DFT results

r2SCAN+rVV10 predicts that Na4SnS4 (sodium tetrathiostannate) (space group P-421c, no. 114) has a density of 2.69 g/cm³, an energy above competing phases of -26 meV/atom and a cohesive energy of 3.41 eV/atom. When Na4SnS4 (P-421c) is measured, the density is 2.64 g/cm³ (tetragonal, directly measured).
r2SCAN gives CaAl2Si2 (space group P-3m1) a density of 2.37 g/cm³, an energy above competing phases of -69 meV/atom, a cohesive energy of 4.08 eV/atom and a states at Fermi level of 0.09 per eV per atom.
r2SCAN+rVV10 gives Mo1 Po2 Se2 (space group P-6m2, no. 187) a density of 8.04 g/cm³, a cohesive energy of 3.57 eV/atom and a states at Fermi level of 0.333 per eV per atom.
r2SCAN+rVV10 gives Ag1 Na1 Te1 (space group P4/nmm, no. 129) a density of 5.72 g/cm³, an energy above competing phases of -33 meV/atom and a cohesive energy of 2.91 eV/atom.
r2SCAN gives B4 Ru1 Sc1 (space group Cmmm, no. 65) a density of 5.56 g/cm³, a cohesive energy of 6.51 eV/atom and a states at Fermi level of 0.198 per eV per atom.
r2SCAN+rVV10 predicts that CuGaTe2 (copper gallium telluride) (space group Pna21, no. 33) has a density of 6.00 g/cm³, an energy above competing phases of 10 meV/atom and a cohesive energy of 3.35 eV/atom. In the lab, CuGaTe2 (I-42d) shows a cohesive energy of 3.239 eV per atom (heat of atomization). In the lab, CuGaTe2 (chalcopyrite, I-42d) shows a density of 5.99 g/cm³.
r2SCAN gives B2 Na1 Rh3 (space group P6/mmm, no. 191) a density of 7.68 g/cm³, an energy above competing phases of -44 meV/atom, a cohesive energy of 5.35 eV/atom and a states at Fermi level of 0.27 per eV per atom.
vdW-DF3-opt2 predicts that α-SnO (space group P4/nmm) has a density of 6.27 g/cm³ and an energy above competing phases of -33 meV/atom. In the lab, it shows a density of 6.5 g/cm³.
r2SCAN gives K1 Ni1 P2 Rb1 (space group Cmcm, no. 63) a density of 3.23 g/cm³, an energy above competing phases of -12 meV/atom and a cohesive energy of 3.19 eV/atom.
r2SCAN gives Au3 Pd1 Sc1 (space group Cm, no. 8) a density of 14.31 g/cm³, an energy above competing phases of 8 meV/atom, a cohesive energy of 4.31 eV/atom and a states at Fermi level of 0.42 per eV per atom.
r2SCAN+rVV10 gives rock-salt potassium iodide a density of 3.21 g/cm³, an energy above competing phases of -277 meV/atom and a cohesive energy of 2.88 eV/atom. As measured, it has a density of 3.133 g/cm³ (273 K) and a cohesive energy of 2.71 eV per atom (NaCl structure).
PBE gives Ca1 P4 Rh6 (space group P-6m2, no. 187) a density of 8.23 g/cm³, an energy above competing phases of 25 meV/atom, a cohesive energy of 5.42 eV/atom and a states at Fermi level of 0.51 per eV per atom.
r2SCAN predicts that Hg6(AsO4)(BO3) (space group R3) has a density of 8.58 g/cm³ and a cohesive energy of 3.02 eV/atom.
r2SCAN+rVV10 gives BSeCl (space group Amm2) a density of 2.88 g/cm³ and a cohesive energy of 4.00 eV/atom.
rev-vdW-DF2 predicts that Sr2CuO2Cl2 (strontium copper oxychloride) (space group I4/mmm, no. 139) has a density of 4.62 g/cm³, an energy above competing phases of -20 meV/atom and a states at Fermi level of 0.12 per eV per atom.
r2SCAN+rVV10 predicts that NbSnSb (space group Fmmm) has a density of 8.43 g/cm³, an energy above competing phases of 15 meV/atom, a cohesive energy of 4.59 eV/atom and a states at Fermi level of 0.30 per eV per atom.
r2SCAN predicts that LaIrSi (space group I41md) has a density of 9.13 g/cm³, an energy above competing phases of 72 meV/atom, a cohesive energy of 6.27 eV/atom and a states at Fermi level of 0.42 per eV per atom.
r2SCAN+rVV10 gives Cs1 Na1 S1 (space group P4/nmm, no. 129) a density of 3.53 g/cm³, an energy above competing phases of -48 meV/atom and a cohesive energy of 2.99 eV/atom.
r2SCAN+rVV10 predicts that I3 K1 Rb1 (space group Cm, no. 8) has a density of 3.59 g/cm³, an energy above competing phases of 98 meV/atom, a cohesive energy of 2.51 eV/atom and a states at Fermi level of 0.09 per eV per atom.
r2SCAN predicts that thortveitite-type In2Ge2O7 (space group C2/m) has a density of 5.66 g/cm³, an energy above competing phases of -4 meV/atom and a cohesive energy of 4.79 eV/atom.
r2SCAN+rVV10 predicts that Be1 Cl3 La3 (space group Pm-3m, no. 221) has a density of 4.40 g/cm³, a cohesive energy of 4.59 eV/atom and a states at Fermi level of 0.247 per eV per atom.
r2SCAN gives O4 Os1 Pt1 (space group Cmmm, no. 65) a density of 11.45 g/cm³, a cohesive energy of 5.04 eV/atom and a states at Fermi level of 0.388 per eV per atom.
r2SCAN predicts that B1 Mo2 Si3 Ti3 (space group P63/mcm, no. 193) has a density of 5.82 g/cm³, an energy above competing phases of 26 meV/atom, a cohesive energy of 5.79 eV/atom and a states at Fermi level of 0.45 per eV per atom.
r2SCAN predicts that Mo1 O6 Pb1 Sr2 (space group C2/m, no. 12) has a density of 6.36 g/cm³, an energy above competing phases of 108 meV/atom and a cohesive energy of 5.32 eV/atom.
r2SCAN+rVV10 gives Cu1 Hf1 Na1 Se3 (space group Cmcm, no. 63) a density of 6.52 g/cm³, an energy above competing phases of 13 meV/atom and a cohesive energy of 4.55 eV/atom.
r2SCAN+D4 gives Ag1 C2 O6 Sc1 (space group R-3, no. 148) a density of 4.01 g/cm³ and an energy above competing phases of -64 meV/atom.
r2SCAN gives Li1 Mo1 O3 (space group Im-3, no. 204) a density of 4.84 g/cm³, a cohesive energy of 5.33 eV/atom and a states at Fermi level of 0.247 per eV per atom.
r2SCAN+rVV10 gives B2 La1 Tc1 (space group Amm2, no. 38) a density of 6.48 g/cm³, an energy above competing phases of 335 meV/atom, a cohesive energy of 6.01 eV/atom and a states at Fermi level of 0.42 per eV per atom.
r2SCAN predicts that BaThO3 (barium thorate) (space group Imma, no. 74) has a density of 7.56 g/cm³, an energy above competing phases of 16 meV/atom and a cohesive energy of 6.92 eV/atom. Measurements on BaThO3 (cubic perovskite, Pm-3m) find a density of 7.63 g/cm³ (theoretical density).
r2SCAN+rVV10 gives Ag3 Cl1 Ge1 S3 (space group Cmc21, no. 36) a density of 4.96 g/cm³ and a cohesive energy of 3.37 eV/atom.
r2SCAN predicts that As3 Cd3 Cs2 (space group P4/nmm, no. 129) has a density of 5.61 g/cm³, a cohesive energy of 2.08 eV/atom and a states at Fermi level of 0.416 per eV per atom.
r2SCAN+rVV10 gives Br3 Cl6 Sc1 (space group R-3, no. 148) a density of 2.63 g/cm³ and a cohesive energy of 2.65 eV/atom.